HSE06 hybrid DFT predicts that a neutral Pt-on-Ni antisite (PtNi) (site 1 of 2) in PtNi₆Ge (platinum nickel germanide) in #187 (24-atom cell, μ_i = μ_i(pure element)) (remark: doubtful: it includes the strain energy of another functional's geometry) has a defect formation enthalpy ΔH_f of 0.1 eV.
r2SCAN meta-GGA predicts that IrO₃ (iridium trioxide) in #167 has a mean density of states in a window of roughly ±0.2 eV centred on E_F of 0.456 states/eV per atom.
SCAN0 predicts that Ba₂RaAl₃Si₃H₃ in #146 (remark: doubtful: it includes the strain energy of another functional's geometry) has an enthalpy of mixing ΔH_mix from the P3m1 end members RaAlSiH and BaAlSiH of 1.840 meV atom⁻¹.
DFT (PBEsol) predicts that a neutral Rh monovacancy (VRh) (site 1 of 2) in Rh-Pt compound Rh₂Pt in #62 (24-atom simulation cell) has a mean density of states in a window of roughly ±0.4 eV centred on E_F of 1.505 states/eV per atom.